DFT results

r2SCAN predicts that MgGa12Al7 (R-3, No. 148) has a free-carrier plasma energy without interband screening of 6.29 eV, a minimum unscreened ħω_p over polarizations of 6.19 eV, a lowest plasmon energy of 14.15 eV, a negative of the ratio of the real to the imaginary part of the permittivity at 633 nm of 1.8, a solar-weighted absorptance of an optically thick sample of 12 % and a luminous transmittance T_lum for a 10 nm thin film of 9 %.